[revTPSS] Tl5CdLi6 [P3m1], Sn-for-Tl substitution (site 5 of 5), substitution level 1/15 (remark: doubtful: it includes the strain energy of another functional's geometry): substitution energy E_sub = -0.39 eV
[MACE-MPA-0+D3(BJ) (machine-learned potential)] scheelite zirconium germanate, neutral Zr-site vacancy, 24-atom supercell, referenced to the pure elements: formation energy = 16.43 eV
[DFT (LDA)] 1T-hafnium diselenide, two-dimensional structure, 4-layer: ionization potential = 5.73 eV
[DFT-r2SCAN] Au2Cu [P-3m1], (0001) surface, 13.4 Å film: density of electronic states g(E) within roughly 0.2 eV on either side of the Fermi level = 0.281 states/eV per atom
[PBE+D3(BJ)] Ga3AlO6 [R3], neutral Ga-on-Al antisite, 40-atom cell, from the pure elements (remark: doubtful: it includes the strain energy of another functional's geometry): formation energy = 3.01 eV
[DFT-PBE] NiRu3(110) surface [Pmmm], t_film = 6.5 Å (remark: doubtful: it includes the strain energy of another functional's geometry): surface formation energy = 2.14 J/m^2
[DFT-PBEsol] FeMn(101) surface [P4/mmm], t_film = 9.9 Å (remark: doubtful): density of electronic states g(E) within roughly 0.2 eV on either side of the Fermi level = 1.696 states/eV per atom
[DFT-PBE] HfSnSi2O8 [Cmmm]: mean atomic volume = 10.4 A^3/atom
[DFT (LDA)] PbAu2Ca2 [P4/mbm] (remark: doubtful): density of electronic states g(E) within roughly 0.2 eV on either side of the Fermi level = 0.402 states/eV per atom
[RPBE] YScO3(100) surface [C2/m], t_film = 17.5 Å: CBM depth below vacuum = 1.91 eV
[PBE+D4] RbCsO2 [Imm2]: harmonic average of the effective mass of holes over crystal directions = 1.958 m₀
[DFT-PBE] HfWNi4 [C2/m], (100) surface, 11.7 Å film (remark: doubtful: it includes the strain energy of another functional's geometry): surface formation energy = 2.60 J/m^2
[DFT-r2SCAN] NiPdGe2(100) surface [Pmn2_1], t_film = 5.3 Å: work function = 4.45 eV
[DFT (LDA)] SnTiZn2O6 [R3]: mean atomic volume = 10.5 A^3/atom
[PW91] Al2CuAg2(001) surface [Immm], t_film = 6.8 Å (remark: doubtful: it includes the strain energy of another functional's geometry): surface formation energy = 1.14 J/m^2
[DFT-PBE] δ-Al3Pd2: mean atomic volume = 16.3 A^3/atom
[DFT-PBEsol] WTiGe2Si2 [F222]: θD from the mean sound velocity = 479.7 K
[vdW-DF] InGaAsSb [Cm] (remark: doubtful: it includes the strain energy of another functional's geometry): E_f = -0.13 eV/atom
[SevenNet-l3i5 (machine-learned potential)] GeSiN2O(010) surface [Cc], t_film = 5.6 Å: surface formation energy = 1.84 J/m^2
[DFT-PBE] AlInAsSb [R3m]: unit cell dimension a = 4.397 Å, unit-cell parameter c = 21.44 Å
[SevenNet-l3i5+D3(BJ) (machine-learned potential)] In2NCl [Pmn2_1] (remark: doubtful: it relaxed to a cell whose proportions differ from the given one's by over 8%; without LO-TO splitting): maximum zone-center phonon frequency (no LO-TO splitting) = 551 1/cm
[SevenNet-0+D3(BJ) (machine-learned potential)] In2SiGeO7 [Imma] (remark: doubtful: the cell and its end members may not have kept one structure): mixing enthalpy with respect to Fd-3m In2Ge2O7 and Fd-3m In2Si2O7 = -0.616 meV atom⁻¹
[r²SCAN+D3(BJ)] GaIn3Se3S [Cm], two-dimensional structure, 2-layer (remark: doubtful): ionization potential = 5.89 eV
[PET-OMat-S+D3(BJ) (machine-learned potential)] MoSSe [Cm], two-dimensional structure, 2-layer: cleaving energy = 0.54 J/m^2
[DFT-PBE] AlGaNAs(11-20) surface [P3m1], t_film = 5.3 Å: ionization potential = 4.96 eV
[rVV10] PbSnGe2Se4 [Pm], In-for-Ge substitution (site 2 of 2), (001) biaxial strain ε∥ = +2.25% (ordered-cell indexing), 1 of 8 sublattice sites: unit cell dimension a = 4.625 Å, lattice parameter b = 4.242 Å, unit-cell parameter c = 11.51 Å, mean distance between the dopant and its 3 nearest neighbours = 2.907 Å, relative change in volume per atom = 0.156 %
[DFT-PBEsol] Ni2RuSi6 [P-3m1], Fe-for-Ni substitution, 25% Fe doping: unit cell dimension a = 3.822 Å, unit-cell parameter c = 9.605 Å, mean distance between the dopant and its 8 nearest neighbours = 2.311 Å, relative change in volume per atom = -0.702 %
[DFT (LDA)] beta-zirconium nitride chloride: electron effective mass m* = 0.87 m₀
[optB88-vdW] CdH2O2 [P-3m1], two-dimensional structure, 2-layer: CBM depth below vacuum = 2.53 eV
[DFT-PBEsol] NiPdSi(10-10) surface [P-62m], t_film = 21.1 Å: work function = 4.82 eV
[DFT-PBEsol] PdCo2(001) surface [Immm], t_film = 15.8 Å: density of electronic states g(E) within roughly 0.2 eV on either side of the Fermi level = 1.130 states/eV per atom, DOS spin polarization near EF = -76.16 %, largest on-site spin moment = 1.980 Bohr magnetons
[DFT-PBEsol] aluminum oxide, (100)-cut slab, with a thickness of about 12 Å: CBM depth below vacuum = 2.60 eV